Compound, Space group, System, Functional, Remark, Result
Cs2TcF6, P-3m1, -, AM05, -, density of electronic states g(E) within roughly 0.4 eV on either side of the Fermi level 0.933 states/eV per atom
Ni2TeY5, "Fmmm, orthorhombic", "Br_Te center, 1 in every 4 substituted", HSE06, -, substitution energy 1.2 eV
MgPd2Sr, "R-3m, rhombohedral", "(11-20) surface plane, slab thickness = 6.8 Å", N12, -, density of electronic states g(E) within roughly 0.2 eV on either side of the Fermi level 0.495 states/eV per atom
potassium manganese trichloride, "P4/mbm, tetragonal", -, PBEsol, not the ground state, bulk elastic modulus 37 GPa
MgTe7Zn6, "R3m, rhombohedral", "Ga_Zn center (site 5 of 6), 1 in every 18 substituted", r2SCAN+D4, -, theoretical largest spacing between adjacent energy levels near the Fermi level 1.378 eV; theoretical electronic gap between occupied and empty levels 0.000 eV
lutetium orthoaluminate, "Imma, orthorhombic", "Pb_Al center, 1 in every 8 substituted", BEEF-vdW, doubtful: it includes the strain energy of another functional's geometry, substitution energy 9.1 eV
C3SiTa2W2, "C2/m, monoclinic", "(010) surface plane, slab thickness = 7.7 Å", TM, -, vacuum work function 4.4 eV
CdHg4S6Zn, "Cm, monoclinic", "(010) surface plane, slab thickness = 18.4 Å", r2SCAN, -, EA 5.1 eV
Be2CdS3, "Cc, monoclinic", -, HSE06, -, hole effective mass (harmonic mean over directions) 0.581 m_0
AgAuHf, "P4/nmm, tetragonal", "Ga_Au center, 1 in every 8 substituted", r2SCAN+rVV10, -, substitution energy 0.7 eV
NaCl-type neptunium monotelluride, -, "(110) surface plane, slab thickness = 8.6 Å", HSE06, -, vacuum work function 3.1 eV
Mg4Zn3, P63/m, -, PBEsol, -, frequency of the lowest Γ-point optical mode (negative values denote imaginary frequencies) 52.82 cm^-1